Calculated properties

With hybrid DFT (HSE06), we obtain for w-GaN with Mg at 6.25% of the metal sites and charge-balancing vacancies at 2.08% of the N sites (zero external stress, random alloy modelled by one Ga45Mg3N47 SQS) (remark: not checked against measurements) an electromechanical coupling kt² of 2.1 %. With r2SCAN+rVV10, we obtain for w-Al0.75Sc0.25N with mutually compensating cation and nitrogen vacancies (2.08% and 2.08% of the respective sublattices) (zero external stress, random alloy modelled by one Al35Sc12N47 SQS) (remark: this method missed its lab check) an electromechanical coupling kt² of 20.0 %. With DFT (r2SCAN), we obtain for wurtzite Ga0.75Sc0.25N with In on 8.33% of the cation sites (stress-free, one quasi-random Ga32Sc12In4N48 cell) (remark: not checked against measurements) an electromechanical coupling kt² of 6.7 %. With DFT-PBEsol, we obtain for wurtzite AlN with Gd on 33.3% of the cation sites ((0001) film at -3% biaxial strain, one quasi-random Al32Gd16N48 cell) (remark: the same calculation in r2SCAN+rVV10 missed its lab check) an electromechanical coupling kt² of 3.6 %. With DFT-PBEsol, we obtain for wurtzite-type Al0.75Sc0.25N containing Zr at 6.25% of cation sites and charge-balancing cation vacancies at 2.08% of cation sites ((0001) film, +1% epitaxial strain, one Al32Sc12Zr3N48 SQS supercell) (remark: the same calculation in r2SCAN+rVV10 missed its lab check) an electromechanical coupling kt² of 28.8 %. Calculations on Cd-doped wurtzite ZnO with Cd on 25% of cation sites ((0001) film, +1% epitaxial strain, one Zn36Cd12O48 SQS supercell) with DFT (LDA) (remark: not checked against measurements; the gap is narrow, which makes responses unsure) yield an electromechanical coupling kt² of 11.6 %. With DFT (r2SCAN), we obtain for Li and Hf co-doped wurtzite AlN (2.08% and 4.17% of cation sites, respectively) (zero external stress, random alloy modelled by one Al45Hf2LiN48 SQS) (remark: the same calculation in r2SCAN+rVV10 missed its lab check) an electromechanical coupling kt² of 8.5 %. Calculations on boron-doped wurtzite AlN, 25% of cation sites, column-ordered along the c direction (supercell of Al36B12N48, σ_ij = 0 for all components) with DFT (r2SCAN) (remark: the same calculation in r2SCAN+rVV10 missed its lab check) yield an electromechanical coupling kt² of 3.6 %. Calculations on wurtzite AlN with Sc on 4.17% of the cation sites (stress-free, one quasi-random Al46Sc2N48 cell) with DFT (r2SCAN) (remark: the same calculation in r2SCAN+rVV10 missed its lab check) yield an electromechanical coupling kt² of 7.4 %. With DFT (LDA), we obtain for Cd-doped wurtzite ZnO with Cd on 4.17% of cation sites (zero external stress, random alloy modelled by one Zn46Cd2O48 SQS) (remark: not checked against measurements) an electromechanical coupling kt² of 7.7 %. Calculations on Y-doped wurtzite Al0.75Sc0.25N with Y on 8.33% of cation sites ((0001) film, -2% epitaxial strain, one Al32Sc12Y4N48 SQS supercell) with DFT (r2SCAN) (remark: the same calculation in r2SCAN+rVV10 missed its lab check) yield an electromechanical coupling kt² of 10.1 %. With hybrid DFT (HSE06), we obtain for Ga and La co-doped wurtzite AlN (4.17% and 4.17% of cation sites, respectively) (zero external stress, random alloy modelled by one Al44Ga2La2N48 SQS) (remark: the same calculation in r2SCAN+rVV10 missed its lab check) an electromechanical coupling kt² of 6.5 %.